Simulation summary

amorphous InGaZnO4 (cooled at 270 K/ps), Ga atom (bonded to 4 O; 3.56 Å from the defect) at interstitial H (charge -1; as a hydroxyl; nearest metals Zn at 2.4 Å, Zn at 2.5 Å, In at 2.7 Å, In at 2.8 Å and Ga at 3.2 Å) by HSE06 on r2SCAN geometries (remark: such values missed their lab check; a learned potential made the glass; metals trap two of the electrons, and in HSE06 such forms are almost never as stable as charge +1) → quadrupole coupling C_Q of ⁷¹Ga -20.5 MHz